DFT results

## the gas-phase dissociation n-C4H10⁺ → nPr⁺ (rearranged) + CH3, parent molecule: butane
ωB97M-V//ωB97X-D3(BJ) results
remark: not checked against measurements
D(0 K): 0.73 eV

## gas-phase unimolecular decomposition of the GeCl(OH)3 cation to Ge(OH)3 + Cl⁺
ωB97M-V//ωB97X-D3(BJ) results
remark: not checked against measurements
D(0 K): 6.06 eV

## the gas-phase dissociation PtMe3(OH)⁻ (in loosely held pieces) → PtMe2(OH)⁻ + CH3
ωB97M-V//ωB97X-D3(BJ) results
remark: not checked against measurements
D(0 K): 1.70 eV

## the gas-phase dissociation IrF(CO)3⁻ → IrF(CO)2⁻ + CO
ωB97M-V//ωB97X-D3(BJ) results
remark: not checked against measurements
D(0 K): 0.96 eV

## the gas-phase dissociation GeH(NMe2)2⁺ → Ge(NMe2)2 + H⁺
ωB97M-V//ωB97X-D3(BJ) results
remark: not checked against measurements
D(0 K): 8.87 eV

## removal of one neutral oxygen atom from gaseous NbO2(OH)⁻ to leave NbO(OH)⁻
ωB97M-V//ωB97X-D3(BJ) results
remark: not checked against measurements; a ground state's spin is unsure
D(0 K): 7.61 eV

## the gas-phase dissociation CrO2F2⁻ → CrO2F⁻ + F
ωB97M-V//ωB97X-D3(BJ) results
remark: not checked against measurements; unsure, as CCSD(T) disagrees; the double hybrid and the other functionals disagree
D(0 K): 4.62 eV

## gas-phase dissociation RuCp(CO)⁺ → RuCp⁺ + CO
ωB97M-V//ωB97X-D3(BJ) results
remark: not checked against measurements
D(0 K): 1.49 eV

## gas-phase unimolecular decomposition of the NbF3 cation to NbF2 + F⁺
ωB97M-V//ωB97X-D3(BJ) results
remark: not checked against measurements
D(0 K): 14.82 eV

## gas-phase unimolecular decomposition of the Si2HCl5 cation to SiCl3SiHCl + Cl⁺, parent molecule: pentachlorodisilane
ωB97M-V//ωB97X-D3(BJ) results
remark: not checked against measurements
D(0 K): 7.93 eV

## the gas-phase dissociation Ge(SH)⁺ → Ge + SH⁺
ωB97M-V//ωB97X-D3(BJ) results
remark: not checked against measurements; an atom's spin-orbit lowering may be too small
D(0 K): 6.43 eV

## gas-phase dissociation In(OiPr)3⁺ → In(OiPr)2 + OiPr⁺ (rearranged)
ωB97M-V//ωB97X-D3(BJ) results
remark: not checked against measurements
D(0 K): 0.14 eV

## gas-phase OH elimination from Si(O)H(OH)⁻ yielding Si(O)H⁻
ωB97M-V//ωB97X-D3(BJ) results
remark: not checked against measurements
D(0 K): 3.85 eV

## gas-phase dissociation GaH2(NHtBu)⁻ → GaH2⁻ + NHtBu
ωB97M-V//ωB97X-D3(BJ) results
remark: not checked against measurements; the ion is at best metastable
D(0 K): 2.43 eV

## gas-phase dissociation Ga(hfac)⁻ → Ga⁻ + hfac, hfac: hexafluoroacetylacetonato
ωB97M-V//ωB97X-D3(BJ) results
remark: not checked against measurements; an atom's spin-orbit lowering may be too small
D(0 K): 6.19 eV

## the gas-phase dissociation RuH2F2⁻ → RuHF2⁻ + H
ωB97M-V//ωB97X-D3(BJ) results
remark: not checked against measurements
D(0 K): 2.44 eV